Computed values

2×1-reconstructed Si(001) with rebonded SB steps, otherwise H-terminated, reaction CH3* + H* → CH4(g) (recombinative desorption) at two neighbouring rebonded atoms at a step's foot (Si-CH3 and Si-H), 4.73 nm² supercell; transition-state theory on rev-vdW-DF2//r2SCAN+rVV10 (remark: r2SCAN+rVV10 missed its lab check on barriers; a state with two lone dangling bonds may have a lower, spin-polarized form); log10 of the rate constant of crossing the barrier in s⁻¹ (400 °C): -7.6; log10 of the rate constant of crossing the barrier in s⁻¹ (600 °C): -2.8; log10 of the rate constant of crossing the barrier in s⁻¹ (800 °C): 0.2; log10 of the rate constant of crossing the barrier in s⁻¹ (1000 °C): 2.3